At the r²SCAN+rVV10 level, the (201) surface of Hf2In in I4/mcm shows a workfunction of 4.10 eV.
At the DFT-r2SCAN level, triclinic YWN2(02-1) surface in No. 2 shows a workfunction of 2.21 eV.